{"compound": "ordered Sn0.125Si0.875", "space_group": "I-42m, tetragonal", "system": "on the lattice of GeSi7", "method": "M11", "calculated smallest direct gap [eV]": 5.005}
{"compound": "Ca2SSe", "space_group": "P-4m2", "method": "GW (G0W0@PBE)", "calculated smallest direct gap [eV]": 4.641}
{"compound": "LiScSeTe", "space_group": "R3m, rhombohedral", "method": "hybrid DFT (HSE06)", "calculated smallest direct gap [eV]": 2.200}
{"compound": "zinc silicon nitride", "space_group": "R-3m, rhombohedral", "system": "at 8 GPa", "method": "PBEsol+D3(BJ)", "calculated smallest direct gap [eV]": 2.966}
{"compound": "BeHgZn2S4", "space_group": "R3m, rhombohedral", "method": "DD-RSH-CAM+SOC", "calculated smallest direct gap [eV]": 2.421}
{"compound": "C2BiO3", "space_group": "C2/m, monoclinic", "system": "-2.4% biaxial strain in the (100) plane, other dimensions held", "method": "TPSSh", "calculated smallest direct gap [eV]": 3.390}
{"compound": "Cu2ZnSnSeTe3", "space_group": "Cm, monoclinic", "system": "+3% biaxial strain in the (001) plane", "method": "HSEsol", "remark": "doubtful", "calculated smallest direct gap [eV]": 0.415}
{"compound": "ordered CdIn1.5Al0.5O4", "space_group": "R-3m, rhombohedral", "method": "evGW0@PBEsol", "calculated smallest direct gap [eV]": 2.546}